According to r²SCAN, diffusion of Re along the fcc Rh Σ5 (210)[001] symmetric tilt GB (remark: this method missed its lab check; not relaxed in its magnetic state) has an activation energy in the easiest direction minus the bulk value of -2.18 eV and an activation energy in the easiest direction minus the bulk value, plus the segregation energy of -2.29 eV.
At the RPBE+D4 level, Ru diffusion along the coincidence interface of Cu(111) with two sheets of graphene (matched at 12:13 surface cells, rotated by 16.1°, graphene strained by -1.5% and -1.5%) (remark: the same calculation in r2SCAN missed its lab check; an idealized interface; its electronic state is unsure; its dispersion energy is unsure) shows an activation energy in the easiest direction minus the bulk value of -0.61 eV and an activation energy in the easiest direction minus the bulk value, plus the segregation energy of -0.49 eV.
According to rev-vdW-DF2, O diffusion along the coincidence interface of Mo(110) with two sheets of graphene (matched at 16:22 surface cells, rotated by 6.2°, graphene strained by -0.1% and -2.6%) (remark: the same calculation in r2SCAN missed its lab check; an idealized interface; the path in the bulk is nearly flat, and its top is unsure) has an activation energy in the easiest direction minus the bulk value of 1.65 eV and an activation energy in the easiest direction minus the bulk value, plus the segregation energy of -1.27 eV.